Calculated properties

Within r2SCAN+SOC, Ag2AtF·H2O (P21) is found to have a spin-splitting energy ΔE (VB) of 39 meV, a spin-splitting parameter α of the valence band of 0.50 eV Å, a conduction-electron spin splitting of 4 meV and a spin-splitting coefficient αCB of 0.29 eV Å.